DFT results

Compound, Case, Method, Remark, Result
(101) surface of α-cristobalite SiO2 bearing 2.4 trimethylsiloxy and 2.4 OH groups per square nanometer, "surface C atom (bonded to 3 H, and to O of the adsorbate; 1.2 Å below the adsorbate-free surface's top heavy atom) beside reacted H2O2 (split into CH4O (with CH3 from the slab, with no bond to the surface) and OH (on Si)), surface coverage 0.61 nm⁻²", PBEsol ΔSCF on r2SCAN+rVV10 geometries, "its lab check passed, but had no case like this; one of several forms of this termination; other products may be lower", carbon 1s ionisation energy referred to the adsorbate-free surface's vacuum level after calibration against a single measured line 290.81 eV
m-HfO2, "Mo in an interstitial position (Mo_i), charge -3, spin 1/2, about C1 symmetry, nucleus: Mo with 4 O at 2.10 to 2.23 Å and 6 Hf at 2.55 to 2.75 Å, part of the defect and with the most spin", PBEsol on HSE06 geometries, not checked against measurements; this charge is never the stable one, quadrupole coupling constant e²qQ/h of ⁹⁵Mo -7.94 MHz
"dissociative (e,2e) ionization of gas-phase Fe(CO)4(OH2) to H2O⁺ and neutral Fe(CO)4", -, ωB97M-V//ωB97X-D3(BJ), not checked against measurements; the double hybrid and the other functionals disagree; a ground state's spin is unsure, thermodynamic threshold energy at 0 K 12.82 eV
the gas-phase reaction InH2(NiPr2) → InH3 + iPrN=CMe2, -, transition-state theory on r2SCAN-D4//PBE0-D3(BJ), not checked against measurements, log10[k∞(200 °C)/s⁻¹] 1.2; log10[k∞(300 °C)/s⁻¹] 3.3; log10[k∞(400 °C)/s⁻¹] 4.8
α-Al2O3, "F–H defect pair (F_O–H_i), charge -2, atom: O with 3 Al at 1.80 to 1.85 Å and 1 F at 2.29 Å, 2.3 Å from the defect", r2SCAN, leaves out electrons in basins with no nucleus, net Bader charge on O in the ground state -1.65 e; change in O Bader charge relative to the perfect crystal 0.02 e
the aqueous oxidation of the Ge-H bond of Ge(SiH3)(OH)2-H (a cluster model of SiGe) by H2O2, "3 further explicit waters, etchant at 1 mol/L, one-step oxidation", ωB97M-V/SMD//B3LYP-D4, this method missed its lab check, Gibbs free energy of the reactant complex relative to the separated reactants at 25 °C 19.7 kJ mol⁻¹; Gibbs free energy of the product complex relative to the separated reactants at 25 °C -364.3 kJ mol⁻¹
bare a-InGaZnO4 surface, "N atom (in C9H17N2Zr; bonded to 2 C and Zr, and to Zn of the surface; one of 2 alike) of reacted ZrCp(NMe2)3 (split into C9H17N2Zr (on O and Zn) and C2H6N (on Ga)), surface coverage 0.86 nm⁻²", r2SCAN on r2SCAN+rVV10 geometries, "one small patch, and a learned potential made the glass; other products may be lower", "N Bader charge (ground state) -1.29 e; Q_Bader of N (final state, incl. core-hole charge) -1.21 e; gain in QTAIM electron population of the adsorbate due to the core hole (exaggerates the charge transfer) 0.24; max–min spread in initial-state N 1s chemical shifts among like atoms 0.27 eV"
aqueous reaction between HF and SiH3-Cl that breaks the Si–Cl bond, "associative attack at 1 molar etchant, with 3 more water molecules included explicitly", PBE0-D3(BJ)/SMD//B3LYP-D4, "this method missed its lab check; no saddle was found, so a constrained structure stands in for it", "ΔG of TS2 vs. separated reactants (Si–Cl cleavage, 25 °C) 43.5 kJ mol⁻¹"